{"formula": "α-cristobalite SiO2(101) terminated by 4.9 non-geminal single silanol groups per nm²", "case": "reaction O-Sb(NMe2)2* + H2O + H2O → O-Sb(NMe2)(OH)* + HNMe2 + H2O (co-reactant's ligand exchange; following O-H* + Sb(NMe2)3 → O-Sb(NMe2)2* + HNMe2; the grafted Sb is bonded to one O of the surface), 1.63 nm² surface cell", "xc": "RPBE//r2SCAN+rVV10", "remark": "r2SCAN+rVV10 missed its lab check on barriers", "E_a (relative to the adsorbed state) [eV]": 0.67, "saddle-point energy relative to the separated reactants [eV]": 0.07, "reverse activation energy from the adsorbed products [eV]": 0.41, "E_a,overall incl. desorption (largest energy increase from any state to a later one) [eV]": 0.67}